DFT results

[optB88-vdW] LaScCS in R3m, No. 160 (remark: doubtful: the gap is so narrow that the bands may be inverted): harmonic average of the effective mass of holes over crystal directions = 0.470 m0
[DFT-LDA] Rb2PdCl3Br in Amm2, No. 38 (remark: doubtful): harmonic average of the effective mass of holes over crystal directions = 2.881 m0
[AM05] SrAl2Se4 in P4/nbm, No. 125: harmonic average of the effective mass of holes over crystal directions = 0.731 m0
[DFT (r2SCAN)] ZnSc2SeS3 in Cm: harmonic average of the effective mass of holes over crystal directions = 2.465 m0
[DFT-LDA] CdInGaSe2Te2 in C2, No. 5: harmonic average of the effective mass of holes over crystal directions = 0.159 m0, E_mix (ref. CdGa2Se2Te2 and CdIn2Se2Te2, both C2) = 3.768 meV/atom
[r2SCAN+D3(BJ)-ATM] BaCdOS in P63mc, No. 186 (remark: doubtful): harmonic average of the effective mass of holes over crystal directions = 1.125 m0
[rVV10] BiRhBr6 in C2, No. 5 (remark: doubtful): harmonic average of the effective mass of holes over crystal directions = 2.208 m0
[r2SCAN+D3(BJ)] CuS2Cl in C2221, No. 20: harmonic average of the effective mass of holes over crystal directions = 1.220 m0, highest phonon frequency at q = 0 for the cell used in the calculation = 665.4 cm-1
[DFT (PBEsol)] Ga2Sc2AlN5 in R3m, No. 160: harmonic average of the effective mass of holes over crystal directions = 0.649 m0
[rVV10] hafnium molybdate in P-3m1, No. 164 (remark: doubtful: it relaxed to a cell whose proportions differ from the given one's by over 8%): harmonic average of the effective mass of holes over crystal directions = 2.905 m0, C11 = 65.04 GPa, C12 = 124.1 GPa, C13 = 23.93 GPa, C33 = 13.14 GPa
[DFT (PBEsol)] Mg2Zn4Se3Te3 in P3m1: harmonic average of the effective mass of holes over crystal directions = 0.315 m0, modulus of rigidity (Hill average) = 19.57 GPa, E_VRH = 51.94 GPa, C11 = 81.29 GPa, C12 = 35.31 GPa
[DFT (PBEsol)] indium orthophosphate in I-4, No. 82 (remark: doubtful): harmonic average of the effective mass of holes over crystal directions = 4.134 m0